rev-vdW-DF2 predicts that the band of the bend of OH bonded to Si (the higher in wavenumber of 2 such; one mode per cell) at the reacting site after the step O-H* + O-Hf(OH)3* → (O)2Hf(OH)2* + H2O (earlier: HfCl4 binds at O-H and loses Cl as HCl, then H2O replaces the grafted group's Cl with OH, releasing HCl (three times)) on amorphous SiO₂ with 4.1 OH/nm² (slab model with a cell area of 1.5 nm²) (remark: not checked against measurements; one small patch, and a learned potential made the glass; the product may have lower forms) has an infrared intensity (per cell, field normal to the surface) of 1.5 km/mol.
hybrid DFT (HSE06) gives the Sn-Cu pair (Sn_{Hf}–Cuᵢ) in m-HfO₂ (charge 0, spin 1/2, about C1 symmetry, nucleus: O with 3 Hf at 2.12 to 2.26 Å and 1 Sn at 2.21 Å, 2.21 Å from the atom with the most spin) (remark: this charge is never the stable one) a principal ¹⁷O hyperfine value (smallest in size) of -51.8 MHz, a principal ¹⁷O hyperfine value (middle in size) of -52.1 MHz, a principal ¹⁷O hyperfine value (largest in size) of -73.3 MHz and a core-polarization part of the isotropic ¹⁷O hyperfine coupling of 4.89 MHz.